bare Cu(111), ordered monolayer of the phosphonic acid C8H19O3P (R-PO(OH)2 → RPO3* + H2, R = octyl) | BEEF-vdW on rev-vdW-DF2 geometries (remark: not checked against measurements; a small difference, which magnifies errors; at one density or more, includes a rearrangement of the surface) | reaction energy ΔE<sub>r</sub> per molecule inserted into the monolayer (from 4.55 to 5.21 molecules/nm², negative if downhill): 2.1 eV
a-HfO<sub>2</sub> with an OH site density of 6.7 sites/nm², inhibitor layer of trimethylamine (bound by NMe3 → NMe3*), 1.19 nm² surface unit cell | optB88-vdW//r2SCAN+rVV10 (remark: r2SCAN+rVV10 missed its lab check on layers' densities and losses; one more molecule would fit; one patch of a glass that a learned potential made; this layer may not form) | mean reaction energy of the molecules added between 0.8 and 1.7 per nm²: -0.77 eV | mean reaction energy of the molecules added between 1.7 and 2.5 per nm²: -0.71 eV